DFT results

Calculations on Zn5Se2Te3 (Cm) with GGA-PBEsol yield a calculated largest eigenvalue gap in the neighborhood of the Fermi level of 0.547 eV and a calculated HOMO-LUMO gap of 0.547 eV. With DFT-LDA, we obtain for Ti3Ag (P63/mmc) an average DOS within approximately ±0.2 eV of the Fermi level of 1.666 states/eV per atom. Calculations on In<sub>2</sub>Sc<sub>3</sub>N<sub>5</sub> (C2/m) with PET-OMAD-S (machine-learned potential) yield a K<sub>0</sub> of 184 GPa. Calculations on Sn<sub>3</sub>SiC<sub>4</sub> (P-43m) with PET-OMat-S (machine-learned potential) yield a Hill-averaged shear modulus G<sub>H</sub> of 100.4 GPa, a Young's modulus (Voigt–Reuss–Hill average) of 243.8 GPa, a single-crystal elastic constant C11 of 235.5 GPa, a single-crystal elastic constant C12 of 95.72 GPa, a single-crystal elastic constant C44 of 127.9 GPa and a max. Γ phonon freq. (computed cell) of 660.7 cm⁻¹. Calculations on a neutral vacancy on the Na sublattice in CdNaP (P6<sub>3</sub>mc) (cell size N<sub>atoms</sub> = 24) with r²SCAN yield a mean outward relaxation of the nearest neighbours around the defect of -0.041 Å and a greatest distance moved by any host atom of 0.149 Å. Calculations on a neutral B-on-Ga antisite defect in GaBNSb (R3m) (cell size N<sub>atoms</sub> = 28) with rev-vdW-DF2 yield an average DOS within approximately ±0.4 eV of the Fermi level of 0.200 states/eV per atom. With GGA-PBE, we obtain for a neutral vacancy on the Ti sublattice in Ni<sub>4</sub>TaTi (F-43m) (cell size N<sub>atoms</sub> = 24) (remark: doubtful) a net spin magnetic moment per cell of 0.001 μ_B and a maximum spin magnetic moment on a single atom of 0.000 μ_B. Calculations on the zinc-blende aluminum phosphide(1 1 0) surface (11.6 Å thick film) with r2SCAN0 yield a calculated band-gap energy of 2.8 eV. As measured, bulk AlP (F-43m) has a band gap of 2.49 eV. With r²SCAN, we obtain for a neutral vacancy on the Sn sublattice in SiSn (F-43m) (cell size N<sub>atoms</sub> = 32) (remark: doubtful: the moment doesn't fit the electron count, so bands are partly filled on this k-mesh) a net spin magnetic moment per cell of 0.672 μ_B and a maximum spin magnetic moment on a single atom of 0.027 μ_B. Calculations on the (111) surface of AgSn2 (Fm-3m) (11.8 Å film) with GGA-PBE yield a work function Φ of 4.1 eV. With DFT-LDA, we obtain for a (100) film of Ga2O3 (about 12 Å thick, with Al for the outermost Ga) an electron affinity (EA) of 4.5 eV. With SevenNet-0+D3(BJ) (machine-learned potential), we obtain for Ca<sub>2</sub>Sr<sub>3</sub>O<sub>5</sub> (C2/m) an E<sub>f</sub> of -3.0 eV atom⁻¹. With GGA-PBEsol, we obtain for K4Mg4Sb3As (I4mm) an E<sub>f</sub> of -0.6 eV atom⁻¹. Calculations on neutral H in an interstitial position in Al<sub>3</sub>AsSb<sub>2</sub> (P-4m2) (cell size N<sub>atoms</sub> = 24) with LAK yield a calculated largest eigenvalue gap in the neighborhood of the Fermi level of 1.171 eV and a calculated HOMO-LUMO gap of 0.000 eV. With GGA-PBEsol, we obtain for the VNbO<sub>5</sub>(0 1 0) surface (Cm) (5.6 Å thick film) a VBM depth below vacuum of 6.6 eV. With r²SCAN, we obtain for the (11-20) surface of In2AlAs2Sb (P3m1) (6.5 Å film) a surface energy γ of 0.5 J/m2.